compound & case & functional & remark & result \\
\hline
amorphous indium gallium zinc oxide with an atomic ratio of In:Ga:Zn = 1:3:6 & O atom (neighbours Zn at 1.88 Å (which has 3 O), Ga at 1.97 Å (4 O), Zn at 2.04 Å (4 O), Zn at 2.07 Å (4 O); 2.38 Å from the defect) at an O vacancy (charge +2; the missing O was bonded to 1 Ga and 3 Zn; nearest metals Ga at 2.1 Å, Zn at 2.4 Å, Zn at 2.4 Å, Zn at 2.6 Å and Zn at 2.9 Å), 1 eV broadening, energy scale calibrated to ZnO's measured peak & r2SCAN with half a core hole & such values missed their lab check; a learned potential made the glass; includes a lasting rearrangement of the glass & X-ray absorption onset E$_{onset}$ at the O K edge (0.25 Mb criterion) 532.44 eV; center of gravity of the O K-edge absorption from 528 to 548 eV 538.73 eV; position of the 1st of 2 absorption peaks at the O K edge 534.4 eV; energy of the 2nd of 2 peaks in the O K-edge XANES 537.5 eV \\
amorphous indium gallium zinc oxide with an atomic ratio of In:Ga:Zn = 3:1:1 & O atom (neighbours Ga at 1.91 Å (which has 4 O), In at 2.16 Å (5 O), In at 2.18 Å (6 O), In at 2.33 Å (6 O); 2.5 Å from the defect) at an O vacancy (charge 0; the missing O was bonded to 3 In and 1 Ga; nearest metals In at 2.1 Å, In at 2.1 Å, Ga at 2.2 Å, In at 2.4 Å and In at 2.6 Å), 1 eV broadening, energy scale calibrated to ZnO's measured peak & r2SCAN with a full core hole & such values missed their lab check; a learned potential made the glass; it may ionize in a larger cell & X-ray absorption onset E$_{onset}$ at the O K edge (0.25 Mb criterion) 531.80 eV; center of gravity of the O K-edge absorption from 528 to 548 eV 538.44 eV; position of the 1st of 4 absorption peaks at the O K edge 534.2 eV; energy of the 2nd of 4 peaks in the O K-edge XANES 538.6 eV; E$_{peak}$ (O K-edge absorption, peak 3 of 4) 540.5 eV; O K-edge XAS peak position (4th of 4 peaks) 546.3 eV \\
amorphous InGaZnO$_4$ (a-InGaZnO$_4$) & O atom (neighbours Ga at 1.90 Å (which has 4 O), Zn at 2.04 Å (5 O), Zn at 2.12 Å (5 O), In at 2.17 Å (6 O)), defect-free, quenched sample 5, 1 eV broadening, energy scale calibrated to ZnO's measured peak & LAK with a full core hole on r2SCAN geometries & such values missed their lab check; a learned potential made the glass & X-ray absorption onset E$_{onset}$ at the O K edge (0.25 Mb criterion) 532.21 eV; center of gravity of the O K-edge absorption from 528 to 548 eV 538.45 eV; position of the 1st of 3 absorption peaks at the O K edge 534.4 eV; energy of the 2nd of 3 peaks in the O K-edge XANES 537.5 eV; E$_{peak}$ (O K-edge absorption, peak 3 of 3) 540.9 eV \\
amorphous oxide of In and Zn in the atomic ratio 1:1 & O atom (neighbours In at 2.07 Å (which has 5 O), In at 2.09 Å (5 O), Zn at 2.27 Å (5 O)), defect-free, quenched sample 3, 1 eV broadening, energy scale calibrated to ZnO's measured peak & LAK with a full core hole on r2SCAN geometries & such values missed their lab check; a learned potential made the glass & X-ray absorption onset E$_{onset}$ at the O K edge (0.25 Mb criterion) 530.74 eV; center of gravity of the O K-edge absorption from 528 to 548 eV 538.13 eV; position of the 1st of 4 absorption peaks at the O K edge 532.2 eV; energy of the 2nd of 4 peaks in the O K-edge XANES 535.3 eV; E$_{peak}$ (O K-edge absorption, peak 3 of 4) 539.3 eV; O K-edge XAS peak position (4th of 4 peaks) 544.6 eV \\
amorphous oxide of In and Zn in the atomic ratio 1:3 & O atom (neighbours Zn at 1.94 Å (which has 5 O), In at 2.08 Å (5 O), In at 2.16 Å (6 O)), defect-free, quenched sample 2, 1 eV broadening, energy scale calibrated to ZnO's measured peak & r2SCAN with half a core hole & such values missed their lab check; a learned potential made the glass & X-ray absorption onset E$_{onset}$ at the O K edge (0.25 Mb criterion) 531.32 eV; center of gravity of the O K-edge absorption from 528 to 548 eV 538.26 eV; position of the 1st of 3 absorption peaks at the O K edge 533.1 eV; energy of the 2nd of 3 peaks in the O K-edge XANES 536.6 eV; E$_{peak}$ (O K-edge absorption, peak 3 of 3) 545.3 eV \\
amorphous In$_2$O$_3$ (a-In$_2$O$_3$) & O atom (neighbours In at 2.08 Å (which has 5 O), In at 2.13 Å (5 O), In at 2.38 Å (6 O), In at 2.64 Å (6 O); 3.89 Å from the defect) at an O vacancy (charge 0; the missing O was bonded to 4 In; nearest metals In at 1.8 Å, In at 2.2 Å, In at 2.9 Å, In at 3.0 Å and In at 3.1 Å), 1 eV broadening, energy scale calibrated to ZnO's measured peak & LAK with a full core hole on r2SCAN geometries & such values missed their lab check; a learned potential made the glass; it may ionize in a larger cell; includes a lasting rearrangement of the glass & X-ray absorption onset E$_{onset}$ at the O K edge (0.25 Mb criterion) 530.80 eV; center of gravity of the O K-edge absorption from 528 to 548 eV 538.17 eV; position of the 1st of 4 absorption peaks at the O K edge 532.4 eV; energy of the 2nd of 4 peaks in the O K-edge XANES 537.8 eV; E$_{peak}$ (O K-edge absorption, peak 3 of 4) 540.0 eV; O K-edge XAS peak position (4th of 4 peaks) 543.4 eV \\
amorphous In-Ga-Zn oxide (In:Ga:Zn = 4:1:1) & O atom (neighbours Zn at 1.99 Å (which has 4 O), Ga at 2.10 Å (6 O), In at 2.16 Å (6 O), In at 2.23 Å (5 O)), defect-free, quenched sample 4, 1 eV broadening, energy scale calibrated to ZnO's measured peak & r2SCAN with a full core hole & such values missed their lab check; a learned potential made the glass & X-ray absorption onset E$_{onset}$ at the O K edge (0.25 Mb criterion) 531.76 eV; center of gravity of the O K-edge absorption from 528 to 548 eV 538.20 eV; position of the 1st of 2 absorption peaks at the O K edge 534.3 eV; energy of the 2nd of 2 peaks in the O K-edge XANES 539.6 eV \\
amorphous oxide of In and Ga in the atomic ratio 1:1 & random O atom, defect-free & LAK with a full core hole on r2SCAN geometries & such values missed their lab check; a learned potential made the glass & 3-site average of the K-shell photoabsorption threshold E$_{th}$ of O in 3-fold In coordination (0.25 Mb crossing, 1 eV smearing, calibrated to the experimental ZnO peak position) 531.17 eV; onset energy of oxygen K-shell absorption (0.25 Mb crossing, 1 eV spectral broadening, calibrated with the measured ZnO peak, average of the 5 atoms with bonds to 3 In and 1 Ga) 532.06 eV; onset energy of oxygen K-shell absorption (0.25 Mb crossing, 1 eV spectral broadening, calibrated with the measured ZnO peak, average of the 8 atoms with bonds to 1 In and 2 Ga) 532.31 eV; mean O K-edge centroid energy for 32 sites (528–548 eV window, 1 eV broadening, calibrated against the experimental ZnO peak) 538.51 eV; minimum over 32 sites of the intensity-weighted mean energy of the O K-edge absorption in the 528–548 eV range, with 1 eV broadening and calibration to the measured ZnO peak 537.81 eV; highest O K-edge XAS centroid among 32 sites (528–548 eV window, 1 eV broadening, aligned to the experimental peak of ZnO) 538.93 eV \\
amorphous oxide of In and Ga in the atomic ratio 3:1 & O atom (neighbours In at 2.07 Å (which has 4 O), In at 2.15 Å (6 O), In at 2.20 Å (6 O); 2.83 Å from the defect) at an O vacancy (charge 0; the missing O was bonded to 2 In and 1 Ga; nearest metals Ga at 1.6 Å, In at 2.0 Å, In at 2.2 Å, Ga at 3.0 Å and In at 3.5 Å), 1 eV broadening, energy scale calibrated to ZnO's measured peak & r2SCAN with a full core hole & such values missed their lab check; a learned potential made the glass & X-ray absorption onset E$_{onset}$ at the O K edge (0.25 Mb criterion) 531.04 eV; center of gravity of the O K-edge absorption from 528 to 548 eV 538.14 eV; position of the 1st of 3 absorption peaks at the O K edge 532.8 eV; energy of the 2nd of 3 peaks in the O K-edge XANES 539.5 eV; E$_{peak}$ (O K-edge absorption, peak 3 of 3) 543.9 eV \\
amorphous indium gallium zinc oxide with an atomic ratio of In:Ga:Zn = 1:1:4 & O atom (neighbours Ga at 1.90 Å (which has 5 O), In at 2.10 Å (6 O), Zn at 2.11 Å (4 O), Zn at 2.20 Å (4 O); 2.79 Å from the defect) at an O vacancy (charge 0; the missing O was bonded to 1 Ga and 3 Zn; nearest metals Zn at 1.5 Å, Ga at 1.6 Å, Zn at 2.2 Å, Zn at 2.6 Å and Zn at 2.8 Å), 1 eV broadening, energy scale calibrated to ZnO's measured peak & LAK with a full core hole on r2SCAN geometries & such values missed their lab check; a learned potential made the glass; includes a lasting rearrangement of the glass & X-ray absorption onset E$_{onset}$ at the O K edge (0.25 Mb criterion) 531.97 eV; center of gravity of the O K-edge absorption from 528 to 548 eV 538.72 eV; position of the 1st of 4 absorption peaks at the O K edge 533.4 eV; energy of the 2nd of 4 peaks in the O K-edge XANES 536.5 eV; E$_{peak}$ (O K-edge absorption, peak 3 of 4) 540.5 eV; O K-edge XAS peak position (4th of 4 peaks) 545.7 eV \\
amorphous indium gallium zinc oxide with an atomic ratio of In:Ga:Zn = 2:2:1 & O atom (of a hydroxyl; neighbours Ga at 1.99 Å (which has 4 O), In at 2.24 Å (6 O), In at 2.25 Å (6 O); H at 0.988 Å; 0.99 Å from the defect) at interstitial H (charge +1; as a hydroxyl; nearest metals In at 2.6 Å, Ga at 2.6 Å, In at 2.7 Å, Ga at 2.7 Å and Ga at 3.0 Å), 1 eV broadening, energy scale calibrated to ZnO's measured peak & r2SCAN with a full core hole & such values missed their lab check; a learned potential made the glass & X-ray absorption onset E$_{onset}$ at the O K edge (0.25 Mb criterion) 534.04 eV; center of gravity of the O K-edge absorption from 528 to 548 eV 539.44 eV; position of the 1st of 2 absorption peaks at the O K edge 535.8 eV; energy of the 2nd of 2 peaks in the O K-edge XANES 539.3 eV \\
amorphous indium gallium zinc oxide with an atomic ratio of In:Ga:Zn = 3:1:2 & O atom (of a hydroxyl; neighbours Zn at 2.01 Å (which has 6 O), In at 2.18 Å (5 O), In at 2.36 Å (6 O); H at 0.967 Å; 0.97 Å from the defect) at interstitial H (charge +1; as a hydroxyl; nearest metals Zn at 2.4 Å, In at 2.5 Å, Ga at 2.6 Å, Ga at 2.9 Å and In at 2.9 Å), 1 eV broadening, energy scale calibrated to ZnO's measured peak & r2SCAN with half a core hole & such values missed their lab check; a learned potential made the glass; includes a lasting rearrangement of the glass & X-ray absorption onset E$_{onset}$ at the O K edge (0.25 Mb criterion) 533.39 eV; center of gravity of the O K-edge absorption from 528 to 548 eV 540.03 eV; position of the 1st of 2 absorption peaks at the O K edge 535.3 eV; energy of the 2nd of 2 peaks in the O K-edge XANES 541.1 eV \\